Computed values

fluorinated (-111) face of monoclinic-phase HfO2 carrying 18.3 fluorine atoms per square nanometer, Mo atom (bonded to 6 C) of intact adsorbed Mo(CO)6, surface coverage 0.76 nm⁻² by PBEsol ΔSCF on r²SCAN+rVV10 geometries (remark: not checked against measurements; the surface is metastable, as it has a lower form; a bond of the surface opens; less sure for a transition metal in a compound) -> core-level Mo 3d5/2 binding-energy shift (relative to Mo bonded to 6 C in gaseous hexacarbonylmolybdenum) -0.16 eV
α-cristobalite SiO2(101) with a single-silanol density of 4.9 nm⁻², band of the O-H stretch of OH bonded to Hf (the highest in wavenumber of 3 such; one mode per cell) at the reacting site before the step Hf-O-H* + SiH3(NiPr2) → Hf-O-SiH3* + HNiPr2 (earlier: HfCl4 binds at O-H and loses Cl as HCl, then H2O replaces the grafted group's Cl with OH, releasing HCl (three times)), 1.6 nm² supercell by PBEsol (remark: not checked against measurements) -> infrared intensity (per cell, field normal to the surface) 110 km/mol
Cu(111) (clean surface), triethylaluminium adsorbed, 0.88 nm² surface unit cell by rev-vdW-DF2//r²SCAN+rVV10 (remark: this method missed its lab check on desorption; crowded by its periodic images) -> molecular adsorption energy (negative if bound) -1.02 eV
SiO2-covered Si(111), mean line of the regular Si atoms inside the amorphous SiO2 in a stack by HSE06 ΔSCF (remark: one small model of the interface; the frozen core made Si's shifts 12% too large in test molecules; includes this model's interface dipole) -> core-level Si 2p binding-energy shift (relative to the mean line inside the Si) 3.85 eV
Ru(0001) (clean surface), reaction MoO2Cl2 → MoOCl2* + O* at a full inhibitor layer of 3-hexyne (bound by hexyne → C6H9* + ½ H2; 3.2 per nm²), 1.57 nm² surface unit cell by r²SCAN+rVV10 (remark: not checked against measurements; from a constrained structure, not a true saddle; the inhibitors move aside, over an unknown barrier; the top may be a constrained point on the way into the layer) -> transition-state energy (relative to the separated reactants) 0.12 eV, shift of the transition-state energy by the inhibitor (inhibited less uninhibited surface, each at its best site) 3.18 eV
removal of one bromine atom from an isolated SiClBr3 molecule to leave SiClBr2 by CCSD(T)//ωB97X-D3(BJ) (remark: not checked against measurements) -> bond dissociation energy at 0 K 3.80 eV
CaPd5 in #191 by r²SCAN + SOC (remark: not checked against measurements) -> squared Drude plasma energy (along a) 20.0 eV², squared Drude plasma energy (along c) 32.1 eV²
gas-phase dissociative electron attachment e⁻ + GeH3Ph → GeH3 + Ph⁻ by CCSD(T)//ωB97X-D3(BJ) (remark: not checked against measurements) -> thermochemical threshold energy at 0 K 2.66 eV
missing oxygen atom in amorphous In-Ga-Zn oxide with In, Ga and Zn in the atomic ratio 1:4:1, Fermi level at the conduction band edge, relative to ½O2 by HISS (remark: a learned potential made the glass; not checked against measurements) -> standard deviation over samples of the formation energy at the most stable site (charge +2) 0.38 eV, standard deviation over samples of the formation energy at the most stable site (charge 0) 0.27 eV
vacancy-compensated Nd-doped Pca2₁ HfO2, Nd on 6.25% of cation sites and vacancies on 1.56% of O sites, (111) layer biaxially strained by +2%, one Hf30Nd2O63 quasirandom cell, no configurational averaging by r2SCAN (remark: not checked against measurements) -> mean static permittivity (at fixed strain) 26.1, static permittivity normal to the film (at fixed strain) 24.0, mean optical permittivity 4.65, static permittivity along the long axis a (at fixed strain) 21.1, static permittivity along b (at fixed strain) 27.5, static permittivity along the polar axis c (at fixed strain) 29.8
NbAs in #109, free-standing wire, 0.43 nm across and running along [110],, 4-atom Nb2As2 repeat unit by r2SCAN (remark: this method missed its lab check on elements' work functions; magnetic here, unlike the bulk, perhaps spuriously) -> work function 4.48 eV
InGaZnO4 in a low-density amorphous state at 4.75 g/cm³, O atom (bonded to 1 In and 2 Ga; 3.88 Å from the defect) at an O vacancy holding one H (charge +1; as H on metal; the missing O was bonded to 2 In and 1 Zn; nearest metals In at 1.7 Å, In at 2.4 Å, Ga at 3.1 Å, Zn at 3.3 Å and In at 3.6 Å) by LAK on r²SCAN geometries (remark: such values missed their lab check; a learned potential made the glass) -> quadrupole coupling C_Q of ¹⁷O 4.94 MHz
Al3V (amorphous), prepared by melt quenching, static atoms by PBEsol + Kubo-Greenwood (remark: the same calculation in r2SCAN missed its lab check on glasses; a learned potential made the glass) -> residual resistivity 167 μΩ cm
adsorbed Al(acac)(CH3)2 on molybdenum (111), acac: acetylacetonate by rev-vdW-DF2 -> Al-O bond length within the adsorbate 1.83 Å
H interstitial in 5:1:3 (In:Ga:Zn) amorphous In-Ga-Zn oxide, realization no. 2 of the 168-atom cell by HISS + transition-state theory with r²SCAN prefactors (remark: a learned potential made the glass; the activation energy is too high, to judge by measurements; the highest saddle's energy is only estimated) -> log10 of the defect's diffusivity in cm²/s (charge +1, at 100 °C) -22.9, log10 of the defect's diffusivity in cm²/s (charge +1, at 200 °C) -18.0, log10 of the defect's diffusivity in cm²/s (charge +1, at 300 °C) -14.8, log10 of the defect's diffusivity in cm²/s (charge +1, at 400 °C) -12.6
rutile SnO2 in P42/mnm, Mg on Sn's site, charge 0, spin 1, about C2v symmetry, nucleus: Sn with 6 O at 2.03 to 2.08 Å, 3.58 Å from the atom with the most spin, mean of 4 alike by DD-PBE0 on HSE06 geometries -> net spin on the atom (in its Voronoi cell) 0.000 electrons
gas-phase reaction SiH2Br2 + HF → SiH2FBr + HBr by PBE0-D3(BJ) -> magnitude of the transition state's imaginary frequency 215 cm-1, F-H distance in the transition state (breaking bond) 1.015 Å, Si-Br distance in the transition state (breaking bond) 2.523 Å, Br-H distance in the transition state (forming bond) 1.883 Å, Si-F distance in the transition state (forming bond) 1.944 Å
Si0.75Ge0.25(001)-(2×1) with H background coverage around the reaction site, fully strained to Si (−1.0%), reaction Cl* + H* → HCl(g) (recombinative desorption) at the two atoms of one dimer (Si-Cl and Si-H), surface cell area 2.36 nm² by transition-state theory on ωB97M-V//r²SCAN+rVV10 (remark: r2SCAN+rVV10 missed its lab check on barriers; one random arrangement of the alloy; the products lie above the transition state; the saddle may be that of another motion) -> log10 of the rate constant of crossing the barrier in s⁻¹ (400 °C) -6.5, log10 of the rate constant of crossing the barrier in s⁻¹ (600 °C) -1.6, log10 of the rate constant of crossing the barrier in s⁻¹ (800 °C) 1.5, log10 of the rate constant of crossing the barrier in s⁻¹ (1000 °C) 3.6
Ta2Be in #140 by r²SCAN + SOC + Boltzmann transport (remark: the same calculation in r2SCAN missed its lab check; the mean free path is too short for Boltzmann transport to be reliable) -> phonon-limited resistivity at 373 K (along a) 51.6 μΩ cm, phonon-limited resistivity at 373 K (along c) 33.0 μΩ cm, phonon-limited resistivity at 373 K (averaged over directions) 43.4 μΩ cm
P–In pair (neutral atoms, isolated), lowest-energy electronic solution found, interaction potential in units of the bare nucleus–nucleus Coulomb energy by scalar-relativistic r²SCAN (remark: not checked against measurements) -> screening function (2 Å apart) -7.61e-05, screening function (2.2 Å apart) -0.000327
F on O's site in amorphous Ga-Zn oxide (Ga:Zn = 5:1), at an O site originally bonded to Ga at 1.83 Å, Ga at 1.86 Å, Ga at 1.93 Å by HSE06 (relaxed in HSE06) (remark: a learned potential made the glass; not checked against measurements; one site in one model) -> reaction energy of filling the O vacancy (negative if favourable) (from ½F2, charge 0 when empty and +1 when filled, Fermi level at the conduction band minimum) -3.36 eV, reaction energy of filling the O vacancy (negative if favourable) (from ½F2, charge +2 when empty and +1 when filled, Fermi level at the conduction band minimum) -5.62 eV
one Pt atom on suspended single-layer 1H-MoS2 with one O substituting for S on the upper side, adsorbed state for incidence from below by r²SCAN+rVV10 (remark: this method missed its lab check) -> height above the sheet's mid-plane -2.73 Å
Rh_2/1T-SnS2 (monolayer), best structure from the search, no reaction with the substrate by r²SCAN+rVV10 (remark: this method missed its lab check; rests on an intact structure that is metastable against reacting with the surface; the flat form isn't level) -> binding energy per atom against isolated adatoms (positive if bound) -0.55 eV, energy to detach one atom as an isolated adatom -1.10 eV, energy per atom relative to the bulk metal 1.70 eV, binding energy per atom against free atoms (positive if bound) 4.09 eV
Si substituting for one Al atom at a depth of 2.4 Å in Al(111) by r²SCAN+rVV10 on rescaled rev-vdW-DF2 geometries (remark: the same calculation in rev-vdW-DF2 missed its lab check on pure metals) -> substitution energy (Si taken from solid Si, Al returned to solid Al) 0.52 eV, segregation energy (from the like site 4.7 Å deep, negative if this site is favored) -0.03 eV
NiSi in #62, interstitial Si by RPBE + transition-state theory with r²SCAN vibrations (remark: the same calculation in r2SCAN missed its lab check on diffusion in compounds; its lowest form is Si on Ni's site plus Ni interstitial) -> log10 of the defect's own diffusion coefficient in cm²/s at 300 °C (along a) -14.7
charge-compensated wurtzite Al0.83Sc0.17N with 2.08% of the cation sites and 2.08% of the N sites vacant, stress-free, Al39Sc8N47 SQS supercell, one configuration by r2SCAN -> longitudinal sound speed along c at open circuit 9.45 km/s
a 4-layer stack of WSi2N4 in AbBcBbA BcCaCcB AbBcBbA BcCaCcB stacking, sites lettered from the bottom, anions in capitals by HSE06 on r²SCAN+rVV10 geometries (remark: not checked against measurements) -> mean electrostatic potential at layer 2's atoms minus layer 1's (from the bottom) 127.7 mV, mean electrostatic potential at layer 3's atoms minus layer 2's (from the bottom) -123.4 mV, mean electrostatic potential at layer 4's atoms minus layer 3's (from the bottom) 120.1 mV
an SnS-type monolayer of GeSe, at -2% biaxial strain, uniform polarization reversal at fixed lattice, s is the path length over all atoms by r²SCAN+rVV10 (remark: not checked against measurements; the gap closes away from the polar form, so it's sensitive to the k-mesh) -> energy relative to the start at s = 0.14 Å 27.5 meV per 4-atom cell, energy relative to the start at s = 0.36 Å 239.9 meV per 4-atom cell, energy relative to the start at s = 0.55 Å 341.2 meV per 4-atom cell, energy relative to the start at s = 0.76 Å 253.9 meV per 4-atom cell, energy relative to the start at s = 0.98 Å 221.2 meV per 4-atom cell
gadolinium-doped tetragonal ZrO2 (space group P42/nmc) with Gd on 12.5% of its cation sites and compensating vacancies on 3.12% of its O sites, stress-free, Zr28Gd4O62 SQS supercell, one configuration by PBEsol (remark: not checked against measurements; the cell is held, and may deform if free) -> mean optical permittivity 5.42
Hf0.5Zr0.5O2 in the centrosymmetric, antipolar orthorhombic Pbca structure, in-plane cell vectors of the polar phase's (001) plane scaled by 0% biaxial strain, own orientation of lowest energy, one special quasi-random Hf16Zr16O64 cell by PBEsol (remark: not checked against measurements) -> energy relative to the polar Pca21 film -13.2 meV per formula unit
Au on free-standing divacancy graphene, as adsorbed by r²SCAN+rVV10 (remark: this method missed its lab check) -> distance from the sheet's mid-plane 0.09 Å
K–Nb pair (neutral atoms, isolated), most stable electronic state found, E = 0 for the dissociated atoms by scalar-relativistic Hartree-Fock (remark: not checked against measurements) -> interaction energy (0.25 Å apart) 8377.5 eV, interaction energy (0.3 Å apart) 5532.2 eV, interaction energy (0.35 Å apart) 3864.4 eV, interaction energy (0.4 Å apart) 2682.3 eV, interaction energy (0.45 Å apart) 1912.7 eV, interaction energy (0.5 Å apart) 1410.2 eV